First-principles data

* CaLa2Pt2(1 0 0) slab (space group P4/mbm, #127), 11.9 Å thick: r2SCAN surface energy σ 0.99 J m-2
* Sn3BiTe4(10-10) slab (space group R-3m, #166), 6.6 Å thick: SOGGA (remark: doubtful: it includes the strain energy of another functional's geometry) surface energy σ 0.39 J m-2